Computed values

Q: What does r²SCAN give for MgRuSi (Pnma)?
A: The shear modulus is 63.3 GPa, the Young's modulus is 166 GPa, the Poisson's ratio is 0.31, the ρ_calc is 5.55 g/cm^3, the incompressibility K is 144 GPa and the universal anisotropy is 0.25.

Task: estimate the r²SCAN result for ScZr3Sn2C2 (P3m1).
Answer: intraband plasma frequency 4.17 eV, root mean square (RMS) electron velocity on the Fermi surface 5.85 ×10⁵ m/s, electrical resistivity times electron MFP 17.5 ×10⁻¹⁶ Ω m², minimum unscreened plasma frequency 2.66 eV, maximum plasma frequency 4.75 eV and ρλ product along the best axis 14.2 ×10⁻¹⁶ Ω m²

Task: estimate the r²SCAN result for hexagonal Hf₆NiP₂ (P-62m).
Answer: ε′(633 nm) -0.78 and imaginary relative permittivity (2nk) at 633 nm 25

Task: estimate the HSE result for monoclinic Ce₃Th₃O₁₁ (Pm).
Answer: max. abs. magnetic moment per Ce atom (within atomic spheres) 0.88 μ_B